Calculations on EuGe2Ru2 in I4/mmm, No. 139 with r2SCAN yield a states at the Fermi level of 0.73 per eV per atom. Calculations on Ge2PdPtTi2 in Pm, No. 6 with r2SCAN yield a volume of 17.4 Å³ per atom.